Bi3SbSe2Te4 (space group Cm), (010) surface, 8.6 Å film | DFT-PBEsol | specific surface energy 0.4 J/m2
face-centered cubic Co(110) surface, 6.2 Å thick | DFT-PBE | specific surface energy 2.4 J/m2; vs lab value: Co (Fm-3m): mean surface energy = 2.282 J/m² (high temperature, near melting point)
WC-type VN(11-20) surface (space group P-6m2), 6.8 Å thick | DFT-PBEsol | specific surface energy 3.7 J/m2
Cu2SnS3 (space group Cc), (010) surface, 5.7 Å film | DFT-PBEsol | specific surface energy 0.5 J/m2
AlBiO3(11-20) surface (space group R-3), 5.0 Å thick | DFT-PBEsol | specific surface energy 0.8 J/m2
Ni4InSb(11-20) surface (space group P-6m2), 6.3 Å thick | DFT (LDA) | specific surface energy 1.4 J/m2
TiW4(0001) surface (space group R-3m), 4.6 Å thick | DFT-PBE | specific surface energy 3.3 J/m2
GaN(10-10) surface, 8.4 Å thick | DFT (LDA) (remark: doubtful: it includes the strain energy of another functional's geometry) | specific surface energy 1.8 J/m2
MgCu3(11-20) surface (space group R-3m), 4.1 Å thick | revPBE (remark: doubtful: it includes the strain energy of another functional's geometry) | specific surface energy 1.2 J/m2
NbVAs4(010) surface (space group Cm), 8.4 Å thick | DFT-PBE | specific surface energy 1.5 J/m2
PdNi (space group C2/m), (001) surface, 4.3 Å film | EAM (force field) | specific surface energy 1.8 J/m2
MnCo2(0001) surface (space group P-3m1), 17.9 Å thick | DFT-PBEsol (remark: doubtful) | specific surface energy 2.6 J/m2
TiNbSi2(100) surface (space group Immm), 5.4 Å thick | DFT-PBE | specific surface energy 1.9 J/m2
ordered Sc0.6In0.4N(100) surface (space group C2/m), 9.2 Å thick | DFT-r2SCAN | specific surface energy 2.6 J/m2
BaS2(001) surface (space group Cmcm), 15.0 Å thick | DFT-PBEsol | specific surface energy 0.4 J/m2
Bh CoPt (space group P-6m2), (11-20) surface, 6.7 Å film | DFT-PBE (remark: doubtful: it includes the strain energy of another functional's geometry) | specific surface energy 2.4 J/m2
ZrWC2(11-20) surface (space group P-6m2), 6.2 Å thick | DFT-PBEsol | specific surface energy 3.5 J/m2
Ni2AlBi(100) surface (space group Pmn2_1), 3.9 Å thick | DFT (LDA) | specific surface energy 1.3 J/m2
Ge5C(100) surface (space group Imm2), 5.7 Å thick | PET-OMat-S (machine-learned potential) | specific surface energy 0.9 J/m2
TaW2Mo2(110) surface (space group I4/mmm), 9.0 Å thick | SevenNet-0 (machine-learned potential) | specific surface energy 2.7 J/m2
AuCu3Sn4(10-10) surface (space group P-3m1), 3.7 Å thick | DFT-PBE | specific surface energy 0.6 J/m2
Li2ScBiS4(010) surface (space group C2/m), 5.7 Å thick | DFT (LDA) (remark: doubtful: it includes the strain energy of another functional's geometry) | specific surface energy 1.1 J/m2
TiAl(11-20) surface (space group P-6m2), 5.7 Å thick | MEAM (force field) | specific surface energy 1.8 J/m2
ordered SnSe0.5Te0.5(11-20) surface (space group R-3m), 6.5 Å thick | SevenNet-0 (machine-learned potential) | specific surface energy 0.3 J/m2
Nb2CN(11-20) surface (space group P3m1), 9.9 Å thick | DFT-PBE | specific surface energy 1.4 J/m2
TiTaN(100) surface (space group Cmmm), 7.0 Å thick | PET-OMat-S (machine-learned potential) | specific surface energy 2.3 J/m2
Pd(111) surface, 11.2 Å thick | WC (remark: doubtful: it includes the strain energy of another functional's geometry) | specific surface energy 1.7 J/m2; vs lab value: Pd (fcc, Fm-3m): mean surface energy = 2.1 J/m²
Ga3P2As(11-20) surface (space group P3m1), 3.9 Å thick | DFT-PBEsol (remark: doubtful: it includes the strain energy of another functional's geometry) | specific surface energy 0.6 J/m2
CoNi2Si6(11-20) surface (space group P-3m1), 3.8 Å thick | PET-OMat-S (machine-learned potential) | specific surface energy 1.4 J/m2
Mg2Zn2S3Se (space group P3m1), (11-20) surface, 9.8 Å film | PET-OMAD-S (machine-learned potential) | specific surface energy 0.5 J/m2
LaTh3Zn2 (space group Fmm2), (110) surface, 9.7 Å film | DFT-PBEsol | specific surface energy 1.2 J/m2
ordered MgS0.5Se0.5(11-20) surface (space group R3m), 10.3 Å thick | DFT-r2SCAN (remark: doubtful: it includes the strain energy of another functional's geometry) | specific surface energy 0.6 J/m2